Simulation summary

Formula, Symmetry, measured, Theory, ΔEf [eV atom⁻¹]
CdSnN2, Pna21, -, r2SCAN+rVV10, 0.05
AlSiAs4Te3, P-3, -, r2SCAN+rVV10, -0.16
triclinic ordered MgIn0.2Al1.8Te4, "P1, No. 1", -, r2SCAN+rVV10, -0.67
tetragonal Sc3Rh2Pt7, "P4/mmm, No. 123", -, r2SCAN, -1.02
tetragonal TmFe2Si2, "I4/mmm, No. 139", -, r2SCAN, -0.59
Sr2Mn2O5, Pbam, -, r2SCAN, -2.64
monoclinic ordered CsIrPtGe0.5Si0.5As, "C2, No. 5", -, PBEsol, -0.45
tetragonal Ba5Hg3O, "P4/mmm, No. 123", -, r2SCAN+rVV10, -1.02
hexagonal boron arsenide, "P63mc, No. 186", -, HSE06, -0.10
Cs2TcO3F3, R3m, -, r2SCAN, -2.33
monoclinic SrAu2TiO4, "C2/c, No. 15", -, HSE06, -1.93
orthorhombic Ba3Pd2, "Pnnm, No. 58", -, r2SCAN, -0.48
cubic KPtO3, "Pn-3, No. 201", -, r2SCAN, -0.99
tetragonal ordered Ba0.5Sr0.5Sc3TiOs3Sb, "P4mm, No. 99", -, r2SCAN, -0.72
rhombohedral magnesium orthoborate, "R-3, No. 148", -, HSE06, -2.72
monoclinic tantalum ditelluride, "C2/m, No. 12", -, r2SCAN+D4, -0.43
Cu2OCl2, Fddd, "formation enthalpy = -90 kcal/mol (single crystal, 298 K)", r2SCAN, -0.76
monoclinic Fe8Co2Si, "C2/m, No. 12", -, r2SCAN, -0.12
wurtzite GaSb, P63mc, "GaSb (zincblende, F-43m): formation enthalpy = -0.228 eV/atom (298 K)", r2SCAN+rVV10, -0.19
orthorhombic Ba3Sn(PF6)8, "Amm2, No. 38", -, HSE06+D3, -2.96
Cu3Co2IrO6, C2/m, -, r2SCAN, -0.91
monoclinic nickel iodate, "P21, No. 4", Ni(IO3)2 (phase not stated): formation enthalpy = -116.9 kcal/mol (298 K), r2SCAN+U, -0.63
monoclinic AsSeCl, "P21/c, No. 14", -, r2SCAN+rVV10, -0.44
tetragonal zinc tetracyanonickelate, "P42/mcm, No. 132", -, r2SCAN, 0.17